Calculated properties

* monoclinic Li$_{2}$CuRhO$_{4}$ (P2/m, no. 10), neutral Li antisite on the Rh site (Li$_{\mathrm{Rh}}$), periodic cell with 32 atoms: r2SCAN average nearest-neighbor outward relaxation at the defect site 0.120 Å, greatest distance moved by any host atom 0.321 Å
* W7Mo5 (Cmmm), neutral W-on-Mo antisite (site 3 of 3), 24-atom cell: r2SCAN average nearest-neighbor outward relaxation at the defect site 0.002 Å, greatest distance moved by any host atom 0.003 Å
* rhombohedral SrMg$_{2}$Au$_{4}$Al (R$\bar{3}$m, no. 166), neutral Al antisite on the Au site (Al$_{\mathrm{Au}}$) (13-fold site), periodic cell with 32 atoms: r2SCAN average nearest-neighbor outward relaxation at the defect site -0.015 Å, greatest distance moved by any host atom 0.147 Å
* trigonal Pt$_{3}$S$_{2}$Se$_{2}$Te$_{2}$ (P3m1, no. 156), neutral Te antisite on the Pt site (Te$_{\mathrm{Pt}}$) (next to 3 S and 3 Se), periodic cell with 36 atoms: r²SCAN+D3(BJ) average nearest-neighbor outward relaxation at the defect site 0.225 Å, greatest distance moved by any host atom 0.281 Å
* rhombohedral Ti$_{2}$WNb$_{2}$C$_{5}$ (R3m, no. 160), neutral vacancy on the C sublattice (V$_{\mathrm{C}}$) (next to 6 Nb), periodic cell with 40 atoms: r2SCAN average nearest-neighbor outward relaxation at the defect site 0.050 Å, greatest distance moved by any host atom 0.127 Å
* tetragonal NiCr$_{2}$Te$_{4}$ (I4$_{1}$/amd, no. 141), neutral Cr antisite on the Te site (Cr$_{\mathrm{Te}}$), periodic cell with 28 atoms: PBEsol average nearest-neighbor outward relaxation at the defect site 0.143 Å, greatest distance moved by any host atom 0.294 Å
* trigonal Ni$_{2}$AgAl$_{3}$ (P3m1, no. 156), neutral Ni antisite on the Ag site (Ni$_{\mathrm{Ag}}$), periodic cell with 24 atoms: r2SCAN average nearest-neighbor outward relaxation at the defect site -0.057 Å, greatest distance moved by any host atom 0.149 Å
* monoclinic Sn$_{5}$Ge$_{4}$Si$_{3}$ (Pm, no. 6), neutral vacancy on the Ge sublattice (V$_{\mathrm{Ge}}$) (next to 2 Si and 2 Sn), periodic cell with 24 atoms: r2SCAN average nearest-neighbor outward relaxation at the defect site -0.479 Å, greatest distance moved by any host atom 2.084 Å
* Zr2PbC (P63/mmc), neutral Pb vacancy, 32-atom cell: r2SCAN average nearest-neighbor outward relaxation at the defect site -0.013 Å, greatest distance moved by any host atom 0.063 Å
* Ag5Al (P4/mmm), neutral Ag vacancy (site 3 of 3), 24-atom cell: r2SCAN average nearest-neighbor outward relaxation at the defect site -0.026 Å, greatest distance moved by any host atom 0.048 Å
* rhombohedral InGa$_{6}$P$_{5}$As$_{2}$ (R3m, no. 160), neutral vacancy on the P sublattice (V$_{\mathrm{P}}$) (site 5 of 5), periodic cell with 42 atoms: r2SCAN average nearest-neighbor outward relaxation at the defect site -0.151 Å, greatest distance moved by any host atom 0.357 Å
* monoclinic Ge$_{5}$Si$_{2}$C (Cm, no. 8), neutral vacancy on the C sublattice (V$_{\mathrm{C}}$), periodic cell with 32 atoms: r2SCAN average nearest-neighbor outward relaxation at the defect site -0.214 Å, greatest distance moved by any host atom 1.600 Å